AlY$_{2}$ScO$_{6}$ (R3, #146); LDA (remark: doubtful); m$_{e}$*: 1.68 m₀
BiGaO$_{3}$ (R$\bar{3}$c, #167); PBE; hole conductivity effective mass (directional harmonic mean): 0.987 m₀